Compound & Space group & Case & Theory & Result & expt. \\
\hline
PbBaTeO$_{6}$ & P$\bar{6}$c2 & - & r²SCAN & crystal density 6.30 g cm⁻³; formation energy ΔE$_{cp}$ relative to the most competing phases -28 meV atom⁻¹; E$_{coh}$ 4.33 eV per atom & - \\
ditellurium chloride & Cm & - & r2SCAN+rVV10 & crystal density 5.13 g cm⁻³; E$_{coh}$ 2.44 eV per atom & Te2Cl (Pnma): density = 5.08 g/cm³ (single crystal, X-ray density, X-ray diffraction) \\
Ta3Ni2Si3 & Cmcm & no spin & GGA-PBE & crystal density 11.04 g cm⁻³; E$_{coh}$ 6.61 eV per atom; DOS at the Fermi level 0.44 per eV per atom & - \\
K3Au4Te4 & P-6m2 & no spin & r2SCAN+rVV10 & crystal density 6.43 g cm⁻³; E$_{coh}$ 3.10 eV per atom; DOS at the Fermi level 0.147 per eV per atom & - \\
K$_{3}$Ru$_{2}$O$_{8}$ (potassium ruthenium oxide) & R$\bar{3}$m & - & r²SCAN & crystal density 3.43 g cm⁻³; formation energy ΔE$_{cp}$ relative to the most competing phases -7 meV atom⁻¹; E$_{coh}$ 4.30 eV per atom; DOS at the Fermi level 0.65 per eV per atom & - \\
Y$_{2}$RuSi$_{2}$ (yttrium ruthenium silicide) & C2/m & - & r²SCAN & crystal density 5.63 g cm⁻³; formation energy ΔE$_{cp}$ relative to the most competing phases -9 meV atom⁻¹; E$_{coh}$ 5.70 eV per atom; DOS at the Fermi level 0.51 per eV per atom & - \\
Ti$_{2}$AlB$_{2}$ (titanium aluminum boride) & P$\bar{6}$m2 & - & r²SCAN & crystal density 3.99 g cm⁻³; formation energy ΔE$_{cp}$ relative to the most competing phases 17 meV atom⁻¹; E$_{coh}$ 5.90 eV per atom; DOS at the Fermi level 0.30 per eV per atom & - \\
Cs5GdS4 & P42/nmc & - & GGA-PBE & crystal density 2.91 g cm⁻³; formation energy ΔE$_{cp}$ relative to the most competing phases 85 meV atom⁻¹; E$_{coh}$ 3.22 eV per atom & - \\
ScCrF$_{5}$ (scandium chromium fluoride) & C2/m & - & r2SCAN+U+rVV10 & crystal density 3.07 g cm⁻³; formation energy ΔE$_{cp}$ relative to the most competing phases 39 meV atom⁻¹ & - \\
NbTeSe & C2/m & - & r2SCAN+D4 & crystal density 6.72 g cm⁻³; formation energy ΔE$_{cp}$ relative to the most competing phases 11 meV atom⁻¹; DOS at the Fermi level 0.63 per eV per atom & - \\
NbSe$_{2}$Cl$_{2}$ & P$\bar{1}$ & - & r2SCAN+rVV10 & crystal density 4.53 g cm⁻³; formation energy ΔE$_{cp}$ relative to the most competing phases -8 meV atom⁻¹; E$_{coh}$ 4.13 eV per atom & - \\
sodium perchlorate & F$\bar{4}$3m & - & r²SCAN & crystal density 1.32 g cm⁻³; formation energy ΔE$_{cp}$ relative to the most competing phases 135 meV atom⁻¹; E$_{coh}$ 2.87 eV per atom & NaClO4 (Cmcm): cohesive energy = 2.818 eV per atom; NaClO4 (orthorhombic, Cmcm): density = 2.52 g/cm³ \\
RbMnBr3 & P63/mmc & - & r2SCAN+rVV10 & crystal density 4.18 g cm⁻³; formation energy ΔE$_{cp}$ relative to the most competing phases -17 meV atom⁻¹; E$_{coh}$ 3.31 eV per atom & density = 3.98 g/cm³ (CsNiCl3 type, 298 K, pycnometry) \\
ThCr2Si2-type TlCo2Se2 & I4/mmm & - & r2SCAN+rVV10 & crystal density 7.84 g cm⁻³; formation energy ΔE$_{cp}$ relative to the most competing phases 48 meV atom⁻¹; E$_{coh}$ 3.81 eV per atom; DOS at the Fermi level 0.48 per eV per atom & - \\
CoRuP (cobalt ruthenium phosphide) & P4/nmm & - & r2SCAN+rVV10 & crystal density 9.00 g cm⁻³; formation energy ΔE$_{cp}$ relative to the most competing phases 38 meV atom⁻¹; E$_{coh}$ 5.55 eV per atom; DOS at the Fermi level 0.30 per eV per atom & - \\
NaCrW$_{2}$O$_{8}$ (sodium chromium tungsten oxide) & P2/c & - & r2SCAN+U & crystal density 6.81 g cm⁻³; formation energy ΔE$_{cp}$ relative to the most competing phases -8 meV atom⁻¹ & - \\
GeVO$_{4}$ & Pmmm & - & r2SCAN+U & crystal density 5.43 g cm⁻³; formation energy ΔE$_{cp}$ relative to the most competing phases 11 meV atom⁻¹ & - \\
LuPd2Si2 & I4/mmm & - & r²SCAN & crystal density 8.93 g cm⁻³; formation energy ΔE$_{cp}$ relative to the most competing phases -53 meV atom⁻¹; E$_{coh}$ 5.28 eV per atom; DOS at the Fermi level 0.42 per eV per atom & - \\
V$_{16}$Cr$_{3}$O$_{18}$F$_{2}$ & P$\bar{1}$ & - & r2SCAN+U & crystal density 5.25 g cm⁻³; formation energy ΔE$_{cp}$ relative to the most competing phases 87 meV atom⁻¹ & - \\
Mn2PI & P-3m1 & - & r²SCAN & crystal density 4.84 g cm⁻³; formation energy ΔE$_{cp}$ relative to the most competing phases 25 meV atom⁻¹; E$_{coh}$ 3.41 eV per atom & - \\
Al$_{2}$SiO$_{2}$N$_{2}$ & Pm & - & r²SCAN & crystal density 3.09 g cm⁻³ & Al2SiO2N2 (phase not stated): density = 3.1 g/cm³ \\
intermetallic Mn$_{3}$Fe$_{4}$Co & R$\bar{3}$m & - & r²SCAN & crystal density 7.18 g cm⁻³; E$_{coh}$ 3.99 eV per atom; DOS at the Fermi level 0.75 per eV per atom & - \\
intermetallic ThFe$_{3}$Ni$_{2}$ & P6/mmm & - & r²SCAN & crystal density 9.64 g cm⁻³; formation energy ΔE$_{cp}$ relative to the most competing phases 90 meV atom⁻¹; E$_{coh}$ 4.99 eV per atom; DOS at the Fermi level 0.83 per eV per atom & - \\
KCoH$_{3}$ (potassium cobalt hydride) & Pm$\bar{3}$m & - & r²SCAN & crystal density 3.51 g cm⁻³; formation energy ΔE$_{cp}$ relative to the most competing phases 221 meV atom⁻¹; E$_{coh}$ 2.53 eV per atom & - \\
RbPt$_{4}$Sb$_{2}$ (rubidium platinum antimonide) & Cmmm & - & r²SCAN & crystal density 11.07 g cm⁻³; formation energy ΔE$_{cp}$ relative to the most competing phases 19 meV atom⁻¹; E$_{coh}$ 4.47 eV per atom; DOS at the Fermi level 0.41 per eV per atom & - \\
SrTiN$_{2}$ (strontium titanium nitride) & P4/nmm & - & r²SCAN & crystal density 4.68 g cm⁻³; formation energy ΔE$_{cp}$ relative to the most competing phases -136 meV atom⁻¹; E$_{coh}$ 5.62 eV per atom & - \\
TlYI$_{4}$ (thallium yttrium iodide) & P2$_{1}$/c & - & r²SCAN & crystal density 4.58 g cm⁻³; formation energy ΔE$_{cp}$ relative to the most competing phases 21 meV atom⁻¹; E$_{coh}$ 3.20 eV per atom & - \\
γ-lead tetragermanate & - & - & r²SCAN & crystal density 5.97 g cm⁻³; formation energy ΔE$_{cp}$ relative to the most competing phases 19 meV atom⁻¹; E$_{coh}$ 4.87 eV per atom & PbGe4O9 (otjisumeite): density = 5.77 g/cm³ (single crystal, calculated from X-ray cell) \\
Cs$_{2}$NiI$_{6}$ (cesium nickel iodide) & P$\bar{3}$m1 & - & r2SCAN+rVV10 & crystal density 5.08 g cm⁻³; formation energy ΔE$_{cp}$ relative to the most competing phases 113 meV atom⁻¹; E$_{coh}$ 2.51 eV per atom & - \\
Ti$_{2}$Si (titanium silicide) & I4/mcm & - & GGA-PBE & crystal density 4.39 g cm⁻³; formation energy ΔE$_{cp}$ relative to the most competing phases 5 meV atom⁻¹; E$_{coh}$ 5.72 eV per atom; DOS at the Fermi level 0.49 per eV per atom & - \\
KVHCl2 & Cmcm & - & r2SCAN+rVV10 & crystal density 2.64 g cm⁻³; formation energy ΔE$_{cp}$ relative to the most competing phases 85 meV atom⁻¹; E$_{coh}$ 3.63 eV per atom & - \\
Co5NaO8 & R-3m, #166 & - & GGA-PBE & crystal density 5.34 g cm⁻³; formation energy ΔE$_{cp}$ relative to the most competing phases 125 meV atom⁻¹; E$_{coh}$ 4.67 eV per atom; DOS at the Fermi level 0.54 per eV per atom & - \\